Task: estimate the r²SCAN result for MnAs$_{2}$O$_{6}$ [P$\bar{3}$1m] (remark: with a gain too small to trust).
Answer: spin rotation per unit length along the spiral propagation direction 520 ° per nm, spin-spiral wavelength λ 7 angstrom and spin-spiral turn angle between the closest neighbors that turn, measured from collinear alignment 68 degrees

Task: estimate the r²SCAN result for FeIr3 [I4/mmm].
Answer: spin rotation per unit length along the spiral propagation direction 360 ° per nm and spin-spiral wavelength λ 10 angstrom

Task: estimate the r2SCAN+U result for CuMgO2 (copper magnesium oxide) [C2/m, no. 12] (remark: with a gain too small to trust).
Answer: spin rotation per unit length along the spiral propagation direction 306 ° per nm, spin-spiral wavelength λ 12 angstrom and spin-spiral turn angle between the closest neighbors that turn, measured from collinear alignment 82 degrees

Q: What does r2SCAN+U give for Cu$_{4}$MnTiO$_{6}$ [Cm]?
A: The spin rotation per unit length along the spiral propagation direction is 475 ° per nm, the spin-spiral wavelength λ is 8 angstrom and the spin-spiral turn angle between the closest neighbors that turn, measured from collinear alignment is 41 degrees.

Q: What does r²SCAN give for InGeRuO$_{6}$ [P$\bar{3}$1c]?
A: The spin rotation per unit length along the spiral propagation direction is 491 ° per nm, the spin-spiral wavelength λ is 7 angstrom and the spin-spiral turn angle between the closest neighbors that turn, measured from collinear alignment is 60 degrees.

Task: estimate the r²SCAN result for NaCu$_{2}$O$_{2}$ [Pnma] (remark: with a gain too small to trust).
Answer: spin rotation per unit length along the spiral propagation direction 382 ° per nm, spin-spiral wavelength λ 9 angstrom and spin-spiral turn angle between the closest neighbors that turn, measured from collinear alignment 72 degrees